La4CoCl5 [C2/m, No. 12] by DFT (PBEsol) → volume per atom 29.2 Å^3/atom
Ca2PdO3 [Immm, No. 71] by MACE-MPA-0 (machine-learned potential) → volume per atom 13.5 Å^3/atom
LaY2PS2 [P1] by DFT (r2SCAN) → volume per atom 23.3 Å^3/atom
PtNiSn2 [P4mm, No. 99] by DFT (PBEsol) → volume per atom 17.8 Å^3/atom
Na4SnSe4 [P-421c, No. 114] by DFT-LDA → volume per atom 25.4 Å^3/atom
BaCdAsF [P4/nmm, No. 129] by DFT (PBEsol) → volume per atom 22.7 Å^3/atom
Cs2AuAs [Cmcm, No. 63] by DFT-LDA → volume per atom 33.2 Å^3/atom
Ta6Mo5Co [Immm, No. 71] by hybrid DFT (HSE06) → volume per atom 16.1 Å^3/atom
Hf3ZrTi2S4Se8 [P1, No. 1] by r²SCAN+D3(BJ) → volume per atom 23.3 Å^3/atom
Ir3Ni [Fmmm, No. 69] by PET-OMat-S (machine-learned potential) → volume per atom 13.7 Å^3/atom
Mg4AgGa5 [P4/mmm, No. 123] by DFT (PBEsol) → volume per atom 18.0 Å^3/atom
LaCoC2 [Cc, No. 9] by DFT (PBEsol) → volume per atom 13.1 Å^3/atom
YNi2Ga [R-3m] by DFT (PBEsol) → volume per atom 16.1 Å^3/atom
Ta4AuSiC2 [P-6m2, No. 187] by DFT (PBEsol) → volume per atom 14.0 Å^3/atom
AlGa3Se2S2Te2 [P1, No. 1] by DFT (r2SCAN) → volume per atom 27.4 Å^3/atom
Ba2SrMg [P4/mmm, No. 123] by DFT (PBEsol) → volume per atom 47.8 Å^3/atom